DFT results

- diamond cubic Si [Fd-3m], N on Si's site next to Sn on Si's site, charge 0, C3v symmetry, local vibrational mode: the only one, 2-fold degenerate: RPBE at r2SCAN's lattice harmonic wavenumber for a supercell of 64 lattice sites with single-k-point sampling 508 cm^-1
- OH-terminated α-cristobalite SiO2(101) with 4.9 single Si-OH groups per nm², band of the bend of OH bonded to Si (the 2nd highest in wavenumber of 3 such; one mode per cell) at the reacting site after the step O-H* + SiMe2(NMe2)2 → O-SiMe2(NMe2)* + HNMe2, simulation cell of 1.6 nm²: r2SCAN+rVV10 (remark: such values missed their lab check in r2SCAN+rVV10; the product may have lower forms) harmonic vibrational frequency 1045 cm^-1, harmonic band position after H → D exchange 794 cm^-1
- β-Si3N4(0001) with surface densities of 6.0 nm⁻² for NH2 and 6.0 nm⁻² for NH, band of the rock of CH2 bonded to C and N (mixed with the rock of CH3 bonded to C; the higher in wavenumber of 2 such; one mode per cell) at the reacting site after the step N-H* + Hf(NEtMe)4 → N-Hf(NEtMe)3* + HNEtMe, simulation cell of 1.5 nm²: rev-vdW-DF2 (remark: such values missed their lab check in r2SCAN+rVV10; the product may have lower forms) harmonic vibrational frequency 1130 cm^-1